| Compound | Space group | Theory | Crystallographic density Dx [g/cm³] | ⟨dNN⟩ [Å] | Length of lattice vector a [Å] | c [Å] | Pt-site bond distance averaged over the first neighbor shell [Å] |
|---|---|---|---|---|---|---|---|
| Ge1 Pt7 Si6 | No. 123 | GGA-PBEsol | 13.12 | 2.603 | 3.045 | 21.94 | 2.722 |